Calculated properties

thermal atomic layer deposition of tungsten on tungsten (110) by alternating exposures to first W((CH3)3CN)2(N(CH3)2)2 and then N2O, doses: 10 Pa for 2 s then 100 Pa for 10 s, with 5 s purges | a mean-field microkinetic model on RPBE//rev-vdW-DF2 (worse than guessing on published processes) (remark: this model missed its lab check; the model has no sink for the precursor's carbon, so any that stays limits growth; saturation is unsure, as dense layers rebuild the surface; no growth of W, with solid WO3 favoured; that may be false, as this functional puts deposition too far uphill) | net growth per cycle (GPC) of W at 100 °C 0.00 atoms/nm² | net growth per cycle (GPC) of W at 200 °C 0.00 atoms/nm² | net growth per cycle (GPC) of W at 300 °C 0.00 atoms/nm² | net growth per cycle (GPC) of W at 400 °C 0.00 atoms/nm²